First-principles data

We ran DFT (PBEsol) on BaSrPb2O6 [Imm2] (under +4.5% shear between [100] and [010]) (remark: doubtful) and found that its directionally averaged hole effective mass (harmonic mean) is 1.632 mₑ.
When LuBiAl2O6 [P4/mmm] (at p = 7.5 GPa) is calculated with DFT (PBE), the lowest zone-center optical phonon frequency (negative if imaginary) is -251.8 cm-1.